Crystal & Space group & System & Functional & Remark & Calculated band-gap energy [eV] \\
\hline
La4AsTe3 & R-3m & - & DFT-HSE06 & - & 0.00 \\
hexagonal YH$_{3}$O$_{3}$ & - & (0001) face, 5.2 Å film & HSE12s & - & 5.63 \\
Ba2CuP2O8 & - & (001) film, about 13 Å thick & HISS & not the ground state & 4.75 \\
monoclinic Sr$_{2}$P$_{2}$O$_{7}$ & C2/m & (110) face, 17.0 Å film & HSE12s & - & 5.92 \\
orthorhombic ordered In$_{0.4}$Al$_{0.6}$P$_{0.4}$As$_{0.6}$ & Imm2 & (100) face, 6.1 Å film & DFT-PBEsol & doubtful: the gap is so narrow that the bands may be crossed or inverted & 0.12 \\
trigonal Sn$_{2}$Se$_{3}$ & P$\bar{3}$m1 & - & HSE06+D3(BJ) & - & 0.00 \\
orthorhombic Pt$_{6}$Cu$_{5}$Al & Cmmm & (010) face, 5.9 Å film & DFT-PBEsol & - & 0.00 \\
orthorhombic La$_{5}$RuSn$_{2}$ & Pbam & (010) face, 12.5 Å film & DFT-HSE06 & - & 0.00 \\
monoclinic ZrMoWO$_{8}$ & Cm & - & DFT-HSE06 & - & 4.17 \\
rhombohedral Sr$_{2}$CuSi & R3m & (11$\bar{2}$0) face, 8.3 Å film & DFT-HSE06 & - & 0.00 \\
tetragonal Cd$_{2}$OTe & I$\bar{4}$2d & - & DFT-r2SCAN & doubtful: the gap is so narrow that the bands may be crossed or inverted & 0.07 \\
monoclinic Y$_{2}$ScAlO$_{6}$ & P2$_{1}$/c & (010) face, 8.3 Å film & HSE12 & - & 5.30 \\
trigonal NaRhS$_{2}$ & P$\bar{3}$m1 & - & DFT-PBEsol & - & 0.84 \\
RuPtNi3Al5 & P4mm & (110) surface, 6.3 Å film & HSE12 & - & 0.00 \\
monoclinic YS$_{2}$ & C2/m & (010) face, 4.3 Å film & HISS+SOC & - & 3.48 \\
tetragonal Ir$_{3}$Ni & I4/mmm & - & optPBE-vdW & - & 0.00 \\